DFT results

LDA run on ScMoO2(10-10) surface (R-3m), 4.4 Å film finished: vacuum work function = 4.31 eV
r²SCAN run on AuCu5 (P-62m), (10-10) surface, 3.9 Å film (remark: doubtful) finished: vacuum work function = 4.58 eV
PBEsol run on karelianite (vanadium trioxide), (11-20) surface, 7.2 Å film (remark: doubtful: the cells may be in different spin or electronic states, so their differences needn't come from the stated change) finished: vacuum work function = 4.39 eV; vs measured: V2O3 (R-3c): work function 4.9 eV (average for clean surface)
r²SCAN run on InAuZrTe3(010) surface (P21/m), 6.1 Å film finished: vacuum work function = 4.82 eV
PBEsol run on Co3Cu, slab model of the (11-20) surface, about 7 Å thick ({110} on the underlying cubic axes) finished: vacuum work function = 4.46 eV
r²SCAN run on HfTaN(100) surface (P4/nmm), 4.9 Å film finished: vacuum work function = 3.27 eV
optB86b-vdW run on InNiSb(110) surface (F-43m), 10.9 Å film finished: vacuum work function = 4.57 eV
r²SCAN run on Ta4WC5(110) surface (I4/mmm), 8.8 Å film finished: vacuum work function = 3.65 eV
r²SCAN run on La3IrAu(110) surface (Cmcm), 11.9 Å film finished: vacuum work function = 2.79 eV
r²SCAN run on IrPTe, slab model of the (100) surface, about 10 Å thick (on the ordered crystal's own axes), with S for the outermost Te finished: vacuum work function = 5.01 eV
PBEsol run on Ag2HfCl6, substitutional zinc on the silver site (Zn_Ag) in a sheet, 1 in 8 finished: vacuum work function = 4.27 eV
r2SCAN+D3(BJ)-ATM run on Mg3Sc4Rh(110) surface (P4/mmm), 6.9 Å film finished: vacuum work function = 3.49 eV